1. sanmartinite (WZnO4), (001) face, thickness t = 5.0 Å: PBE electron affinity 3.94 eV
2. Ga2AlAs3 in P3m1, (11-20) surface, 8.0 Å film: PBEsol electron affinity 4.16 eV
3. GeSb2Se2Te2, sheet: HSE06@PBE (remark: doubtful) electron affinity 5.15 eV
4. orthorhombic SnO in Pmn21, no. 31, sheet, 1-layer: PBE+D3(BJ) electron affinity 2.82 eV [experiment: SnO (P4/nmm): electron affinity 3.8 eV (printed film about 4 nm thick, UPS)]
5. orthorhombic Pb3SSe2(010) slab in Immm, no. 71, thickness t = 9.1 Å: r2SCAN electron affinity 3.49 eV
6. monoclinic ordered Hf0.5Zr0.5O2(010) slab in Pc, no. 7, thickness t = 15.7 Å: PBE0@PBE electron affinity 2.53 eV
7. TlAs, (110) film, slab thickness of about 9 Å: r2SCAN+D3(BJ) electron affinity 4.49 eV
8. tetragonal Na3Cl2Br(110) slab in I4/mmm, no. 139, thickness t = 5.7 Å: r2SCAN electron affinity 1.36 eV
9. rhombohedral Sb2Se3 in R-3m, no. 166, sheet, 3-layer slab: PBE+D3(BJ) electron affinity 4.93 eV [experiment: Sb2Se3 (Pnma): electron affinity 4.15 eV]
10. monoclinic Si5C3Ge2(100) slab in C2, no. 5, thickness t = 7.6 Å: LDA electron affinity 4.42 eV
11. vacancy-ordered double perovskite Cs2PbCl6 in Fm-3m, (110) surface, 7.7 Å film: PBE+D3(BJ) electron affinity 5.57 eV
12. trigonal Al2NP(11-20) slab in P3m1, no. 156, thickness t = 3.5 Å: HSE06+D3(BJ) electron affinity 2.80 eV
13. polar orthorhombic HfO2(100) slab in Pca21, no. 29, thickness t = 10.4 Å: PBEsol electron affinity 3.08 eV [experiment: HfO2 (phase not stated): electron affinity 2.5 eV]
14. HfZrS3Se in Pm, sheet, 1 layer: PBE+D3(BJ) electron affinity 5.17 eV
15. lautite (CuAsS) in Pnma, no. 62, (100) face, thickness t = 5.6 Å: r2SCAN+SOC electron affinity 4.13 eV
16. LiAgCl2 in R-3m, (11-20) surface, 7.4 Å film: PBE0@PBE electron affinity 2.55 eV